Simulation summary

Calculations on Hf0.5Zr0.5O2 (polar orthorhombic, No. 29) doped with Sc and Ta on 3.12% and 3.12% of the cation sites respectively (stress-free, one quasi-random Hf15Zr15ScTaO64 cell, uniform polarization reversal with oxygen crossing the cation planes, through Pbcm) with r²SCAN+rVV10 yield a volume per cation at the transition state of 32.55 Å3 and a calculated bandgap energy (at the transition state) of 4.3 eV.